Computed values

With r²SCAN, we obtain for C2InTeZr4 [P-6m2] a plasma frequency of 3.02 eV, a rms Fermi velocity of 5.70 ×10⁵ m/s, a resistivity times mean free path of 31.5 ×10⁻¹⁶ Ω m², a lowest plasma frequency of 1.79 eV, a highest plasma frequency of 3.48 eV and a resistivity times mean free path along best axis of 24.0 ×10⁻¹⁶ Ω m².

Calculations on CuFe2O12P3 [C2/c] with r2SCAN+U yield a plasma frequency of 0.76 eV, a rms Fermi velocity of 1.07 ×10⁵ m/s, a resistivity times mean free path of 98.2 ×10⁻¹⁶ Ω m², a lowest plasma frequency of 0.53 eV, a highest plasma frequency of 0.99 eV and a resistivity times mean free path along best axis of 63.2 ×10⁻¹⁶ Ω m².

Calculations on BiTi8O7 [Cmmm] with r²SCAN yield a plasma frequency of 2.41 eV, a rms Fermi velocity of 2.50 ×10⁵ m/s, a resistivity times mean free path of 23.8 ×10⁻¹⁶ Ω m², a lowest plasma frequency of 1.43 eV, a highest plasma frequency of 2.97 eV and a resistivity times mean free path along best axis of 15.3 ×10⁻¹⁶ Ω m².

Calculations on La5RuSn3 [P63/mcm] with r²SCAN yield a plasma frequency of 1.67 eV, a rms Fermi velocity of 1.98 ×10⁵ m/s, a resistivity times mean free path of 40.6 ×10⁻¹⁶ Ω m², a lowest plasma frequency of 1.30 eV, a highest plasma frequency of 2.24 eV and a resistivity times mean free path along best axis of 23.6 ×10⁻¹⁶ Ω m².

With r²SCAN, we obtain for CoMn5 [P4/mmm] a plasma frequency of 4.08 eV, a rms Fermi velocity of 3.97 ×10⁵ m/s, a resistivity times mean free path of 13.1 ×10⁻¹⁶ Ω m², a lowest plasma frequency of 2.90 eV, a highest plasma frequency of 4.55 eV and a resistivity times mean free path along best axis of 11.2 ×10⁻¹⁶ Ω m².

Calculations on InZn2Zr [P4/mmm] with r²SCAN yield a plasma frequency of 4.79 eV, a rms Fermi velocity of 6.96 ×10⁵ m/s, a resistivity times mean free path of 16.5 ×10⁻¹⁶ Ω m², a lowest plasma frequency of 4.65 eV, a highest plasma frequency of 5.04 eV and a resistivity times mean free path along best axis of 13.9 ×10⁻¹⁶ Ω m².

Calculations on Y3Zr3CuTe2 [P-62m] with r²SCAN yield a plasma frequency of 2.27 eV, a rms Fermi velocity of 2.54 ×10⁵ m/s, a resistivity times mean free path of 25.7 ×10⁻¹⁶ Ω m², a lowest plasma frequency of 1.66 eV, a highest plasma frequency of 3.15 eV and a resistivity times mean free path along best axis of 13.4 ×10⁻¹⁶ Ω m².

Calculations on Zr4SnC2P [P-6m2] with r²SCAN yield a plasma frequency of 3.07 eV, a rms Fermi velocity of 4.87 ×10⁵ m/s, a resistivity times mean free path of 26.7 ×10⁻¹⁶ Ω m², a lowest plasma frequency of 1.57 eV, a highest plasma frequency of 3.60 eV and a resistivity times mean free path along best axis of 20.3 ×10⁻¹⁶ Ω m².

With r²SCAN, we obtain for Sc2ZrRh5Ge2 [P4/mbm] a plasma frequency of 3.78 eV, a rms Fermi velocity of 5.04 ×10⁵ m/s, a resistivity times mean free path of 18.5 ×10⁻¹⁶ Ω m², a lowest plasma frequency of 1.49 eV, a highest plasma frequency of 6.20 eV and a resistivity times mean free path along best axis of 7.21 ×10⁻¹⁶ Ω m².

Calculations on ScPd [Pnma] with r²SCAN yield a plasma frequency of 3.45 eV, a rms Fermi velocity of 3.84 ×10⁵ m/s, a resistivity times mean free path of 17.1 ×10⁻¹⁶ Ω m², a lowest plasma frequency of 2.83 eV, a highest plasma frequency of 4.01 eV and a resistivity times mean free path along best axis of 12.7 ×10⁻¹⁶ Ω m².

With r²SCAN, we obtain for Nb2TaZn [P4mm] a plasma frequency of 4.88 eV, a rms Fermi velocity of 4.28 ×10⁵ m/s, a resistivity times mean free path of 9.54 ×10⁻¹⁶ Ω m², a lowest plasma frequency of 4.75 eV, a highest plasma frequency of 4.95 eV and a resistivity times mean free path along best axis of 9.05 ×10⁻¹⁶ Ω m².

With r²SCAN, we obtain for Pa2S3 [Pnma] a plasma frequency of 0.77 eV, a rms Fermi velocity of 1.14 ×10⁵ m/s, a resistivity times mean free path of 105 ×10⁻¹⁶ Ω m², a lowest plasma frequency of 0.55 eV, a highest plasma frequency of 1.01 eV and a resistivity times mean free path along best axis of 64.1 ×10⁻¹⁶ Ω m².

Calculations on LaScPt2Ga [I-4m2] with r²SCAN yield a plasma frequency of 3.61 eV, a rms Fermi velocity of 3.59 ×10⁵ m/s, a resistivity times mean free path of 14.9 ×10⁻¹⁶ Ω m², a lowest plasma frequency of 2.35 eV, a highest plasma frequency of 4.09 eV and a resistivity times mean free path along best axis of 11.7 ×10⁻¹⁶ Ω m².

With r²SCAN, we obtain for Ba3Ga2Ge3 [Cmcm] a plasma frequency of 1.87 eV, a rms Fermi velocity of 3.74 ×10⁵ m/s, a resistivity times mean free path of 55.7 ×10⁻¹⁶ Ω m², a lowest plasma frequency of 1.17 eV, a highest plasma frequency of 2.61 eV and a resistivity times mean free path along best axis of 30.0 ×10⁻¹⁶ Ω m².

With r²SCAN, we obtain for Al12InMg16 [Cm] a plasma frequency of 4.08 eV, a rms Fermi velocity of 6.14 ×10⁵ m/s, a resistivity times mean free path of 20.2 ×10⁻¹⁶ Ω m², a lowest plasma frequency of 3.96 eV, a highest plasma frequency of 4.18 eV and a resistivity times mean free path along best axis of 19.4 ×10⁻¹⁶ Ω m².

Calculations on NbRuTa14 [Cmmm] with r²SCAN yield a plasma frequency of 5.60 eV, a rms Fermi velocity of 4.50 ×10⁵ m/s, a resistivity times mean free path of 7.63 ×10⁻¹⁶ Ω m², a lowest plasma frequency of 4.31 eV, a highest plasma frequency of 7.01 eV and a resistivity times mean free path along best axis of 4.97 ×10⁻¹⁶ Ω m².

With r²SCAN, we obtain for GeTa3 [I-4] a plasma frequency of 1.65 eV, a rms Fermi velocity of 1.76 ×10⁵ m/s, a resistivity times mean free path of 34.4 ×10⁻¹⁶ Ω m², a lowest plasma frequency of 1.41 eV, a highest plasma frequency of 1.76 eV and a resistivity times mean free path along best axis of 31.5 ×10⁻¹⁶ Ω m².

Calculations on kappa-BHf9Mo4 with r²SCAN yield a plasma frequency of 1.93 eV, a rms Fermi velocity of 2.29 ×10⁵ m/s, a resistivity times mean free path of 31.8 ×10⁻¹⁶ Ω m², a lowest plasma frequency of 1.72 eV, a highest plasma frequency of 2.30 eV and a resistivity times mean free path along best axis of 21.7 ×10⁻¹⁶ Ω m².

With r²SCAN, we obtain for Au8CaIn2 [C2/m] a plasma frequency of 5.60 eV, a rms Fermi velocity of 9.59 ×10⁵ m/s, a resistivity times mean free path of 15.8 ×10⁻¹⁶ Ω m², a lowest plasma frequency of 4.98 eV, a highest plasma frequency of 5.99 eV and a resistivity times mean free path along best axis of 13.7 ×10⁻¹⁶ Ω m².

Calculations on Ag2LaSb2 [Cmcm] with r2SCAN+rVV10 yield a plasma frequency of 4.12 eV, a rms Fermi velocity of 7.30 ×10⁵ m/s, a resistivity times mean free path of 23.5 ×10⁻¹⁶ Ω m², a lowest plasma frequency of 2.12 eV, a highest plasma frequency of 5.09 eV and a resistivity times mean free path along best axis of 16.4 ×10⁻¹⁶ Ω m².

With r²SCAN, we obtain for P3Sc4 [R-3m] a plasma frequency of 2.47 eV, a rms Fermi velocity of 3.99 ×10⁵ m/s, a resistivity times mean free path of 33.1 ×10⁻¹⁶ Ω m², a lowest plasma frequency of 1.01 eV, a highest plasma frequency of 2.94 eV and a resistivity times mean free path along best axis of 23.4 ×10⁻¹⁶ Ω m².

Calculations on MoPt2Ti [P4/mmm] with r²SCAN yield a plasma frequency of 5.58 eV, a rms Fermi velocity of 6.00 ×10⁵ m/s, a resistivity times mean free path of 9.89 ×10⁻¹⁶ Ω m², a lowest plasma frequency of 5.26 eV, a highest plasma frequency of 6.19 eV and a resistivity times mean free path along best axis of 8.83 ×10⁻¹⁶ Ω m².

With r²SCAN, we obtain for Al4Au3SnY2 [P-4m2] a plasma frequency of 4.83 eV, a rms Fermi velocity of 7.61 ×10⁵ m/s, a resistivity times mean free path of 17.3 ×10⁻¹⁶ Ω m², a lowest plasma frequency of 3.20 eV, a highest plasma frequency of 5.47 eV and a resistivity times mean free path along best axis of 13.9 ×10⁻¹⁶ Ω m².

Calculations on GaMo [P4/nmm] with r²SCAN yield a plasma frequency of 4.73 eV, a rms Fermi velocity of 5.04 ×10⁵ m/s, a resistivity times mean free path of 12.1 ×10⁻¹⁶ Ω m², a lowest plasma frequency of 3.34 eV, a highest plasma frequency of 5.29 eV and a resistivity times mean free path along best axis of 9.60 ×10⁻¹⁶ Ω m².